| Crystal | Space group | Case | Method | Remark | Result |
|---|---|---|---|---|---|
| cubic GeSc₄Te₃ | Pm3̄m | - | LDA | - | average DOS within approximately ±0.2 eV of the Fermi level 0.437 states/eV per atom |
| cubic AlCaCl₆ | Fm3̄m | - | r2SCAN+D4 | - | average DOS within approximately ±0.2 eV of the Fermi level 1.043 states/eV per atom |
| CaNiN | P4/mmm | +1.6% uniaxial strain along [001] | mTASK | - | average DOS within approximately ±0.2 eV of the Fermi level 0.467 states/eV per atom; ⟨vF⟩ 4.982 10⁵ m/s |
| tetragonal Pd₃Sc₂Y | P4/mmm | at 2.5 GPa | mTASK | - | average DOS within approximately ±0.2 eV of the Fermi level 0.532 states/eV per atom |
| orthorhombic CFeY₂ | Immm | -0.5% biaxial strain in the (001) plane | PBEsol | - | average DOS within approximately ±0.2 eV of the Fermi level 0.797 states/eV per atom; ⟨vF⟩ 3.000 10⁵ m/s; spin polarization P close to the Fermi level 6.87 %; maximum atom-resolved spin moment 0.824 μB; energy difference ΔE with respect to the unstrained lattice 0.699 meV/atom; mean in-plane normal stress in the tension-positive convention -1.121 GPa |
| tetragonal Co₈Nb | I4/mmm | on the lattice of NbRu8 | r2SCAN | - | average DOS within approximately ±0.2 eV of the Fermi level 0.980 states/eV per atom; spin polarization P close to the Fermi level -28.80 %; maximum atom-resolved spin moment 2.041 μB |
| trigonal LaMgNi₂Sb₂ | P3̄m1 | - | WC | - | average DOS within approximately ±0.2 eV of the Fermi level 0.523 states/eV per atom |
| V2Pd3 | I4/mmm | +3% uniaxial strain along [110] | OFR2 | - | average DOS within approximately ±0.2 eV of the Fermi level 1.017 states/eV per atom |
| cubic Sb₄Si₃ | P4̄3m | - | r2SCAN | - | average DOS within approximately ±0.2 eV of the Fermi level 0.098 states/eV per atom; G_VRH 27.09 GPa; Hill-averaged Young's modulus 68.24 GPa; elastic tensor component C11 76.94 GPa; elastic tensor component C12 32.41 GPa; elastic tensor component C44 30.89 GPa |
| monoclinic Te₅Tl₂ | C2/m | - | OFR2 | - | average DOS within approximately ±0.2 eV of the Fermi level 0.078 states/eV per atom |
| orthorhombic BSb₂Ti₂Zr₄ | Amm2 | -1% biaxial strain in the (100) plane | PBEsol | - | average DOS within approximately ±0.2 eV of the Fermi level 0.375 states/eV per atom; energy difference ΔE with respect to the unstrained lattice 2.639 meV/atom; mean in-plane normal stress in the tension-positive convention -2.337 GPa |
| cubic AlC₂SnZr₆ | Fm3̄m | - | r2SCAN+rVV10 | - | average DOS within approximately ±0.2 eV of the Fermi level 0.562 states/eV per atom |
| tetragonal Ag₂LaY₃ | P4/mmm | +3.6% uniaxial strain along [110], other dimensions held | r2SCAN+SOC | - | average DOS within approximately ±0.2 eV of the Fermi level 1.073 states/eV per atom; energy difference ΔE with respect to the unstrained lattice 8.772 meV/atom; uniaxial stress σ (positive in tension) 2.670 GPa |
| tetragonal CoIr₄Ta₃ | P4/mmm | - | PBEsol | - | average DOS within approximately ±0.2 eV of the Fermi level 0.925 states/eV per atom; spin polarization P close to the Fermi level -11.10 %; maximum atom-resolved spin moment 1.795 μB |
| hexagonal Mn₃Pb | P6₃/mmc | at 2 GPa | LDA | - | average DOS within approximately ±0.2 eV of the Fermi level 1.150 states/eV per atom; spin polarization P close to the Fermi level -27.15 %; maximum atom-resolved spin moment 3.175 μB |
| trigonal Ce₂Cl₂Ge | P3̄m1 | at 6 GPa | rev-vdW-DF2 | - | average DOS within approximately ±0.2 eV of the Fermi level 2.588 states/eV per atom; spin polarization P close to the Fermi level 86.55 %; maximum atom-resolved spin moment 0.788 μB |
| orthorhombic CaIrLaZn | Amm2 | -1.5% uniaxial strain along [001] | HSEsol+SOC | - | average DOS within approximately ±0.2 eV of the Fermi level 0.521 states/eV per atom; ⟨vF⟩ 4.063 10⁵ m/s; energy difference ΔE with respect to the unstrained lattice 1.071 meV/atom; uniaxial stress σ (positive in tension) -0.924 GPa |
| orthorhombic C₂InV₅ | Immm | on the lattice of V5AlC2 | PBEsol | - | average DOS within approximately ±0.2 eV of the Fermi level 0.561 states/eV per atom |
| hexagonal AsFeNi | P6̄2m | spins parallel | PBEsol | - | average DOS within approximately ±0.2 eV of the Fermi level 0.801 states/eV per atom; spin polarization P close to the Fermi level -63.42 %; maximum atom-resolved spin moment 1.508 μB |
| hexagonal Pd₃Sn | P6₃/mmc | on the lattice of Ag3Sn | LDA (VWN) | - | average DOS within approximately ±0.2 eV of the Fermi level 0.437 states/eV per atom |
| monoclinic Ge₂Te₄Ti | C2/m | - | LDA | - | average DOS within approximately ±0.2 eV of the Fermi level 0.364 states/eV per atom |
| IrCu6 | Fmmm | - | r2SCAN | - | average DOS within approximately ±0.2 eV of the Fermi level 0.439 states/eV per atom |
| rhombohedral Co₃IrTa₂ | R3̄m | - | LDA | - | average DOS within approximately ±0.2 eV of the Fermi level 1.382 states/eV per atom; spin polarization P close to the Fermi level -37.51 %; maximum atom-resolved spin moment 0.556 μB |
| tetragonal Al₄IrNi₂Pt | I4mm | +1.5% uniaxial strain along [110] | AM05 | - | average DOS within approximately ±0.2 eV of the Fermi level 0.460 states/eV per atom |
| tetragonal BPtRh₂Sc | P4/mmm | - | PBEsol | - | average DOS within approximately ±0.2 eV of the Fermi level 0.060 states/eV per atom |
| SrMgAg2Au3 | C2 | - | HSE06 | - | average DOS within approximately ±0.2 eV of the Fermi level 0.318 states/eV per atom |
| hexagonal HfU₂ | P6/mmm | - | vdW-DF-cx | - | average DOS within approximately ±0.2 eV of the Fermi level 1.757 states/eV per atom; ⟨vF⟩ 2.101 10⁵ m/s |
| V2Cr2Al5 | Immm | - | rVV10 | - | average DOS within approximately ±0.2 eV of the Fermi level 0.815 states/eV per atom; spin polarization P close to the Fermi level 1.99 %; maximum atom-resolved spin moment 1.142 μB |
| trigonal HfS₂Se₂W | P3m1 | - | LDA | - | average DOS within approximately ±0.2 eV of the Fermi level 0.282 states/eV per atom |
| tetragonal AlRh₆Zr | P4/mmm | +2% biaxial strain in the (001) plane, other dimensions held | PBEsol | - | average DOS within approximately ±0.2 eV of the Fermi level 0.836 states/eV per atom; energy difference ΔE with respect to the unstrained lattice 16.89 meV/atom; mean in-plane normal stress in the tension-positive convention 9.385 GPa |
| Pt5Ag | P4/mmm | - | r2SCAN+rVV10 | - | average DOS within approximately ±0.2 eV of the Fermi level 1.344 states/eV per atom |
| orthorhombic In₅N₂Sb₃ | Immm | - | PBEsol | doubtful: the cells may differ in a second way, such as a distortion that only some of them made, so their differences needn't come from the stated change | average DOS within approximately ±0.2 eV of the Fermi level 0.276 states/eV per atom |